Calculated properties

## cyclo[CCH2CH2CHCHCH2CH2CH]* on Ir(211)
rev-vdW-DF2 results
shortest C–Ir bond length between adsorbate and surface: 2.00 angstrom
shortest H–Ir bond length between adsorbate and surface: 1.82 angstrom
longest C-C bond length in the adsorbate: 1.55 angstrom
C–H bond length in the adsorbate: 1.21 angstrom